Calculated properties

r²SCAN predicts that Ag-doped Σ5 (310)[001] symmetric tilt grain boundary of bcc Mo (Mo substitutional site, 1.2 Å off the boundary plane, 1 solute/0.78 nm²) (remark: this method missed its lab check) has a solute segregation energy, referenced to a substitutional site in bulk Mo (negative values favour segregation) of -0.63 eV.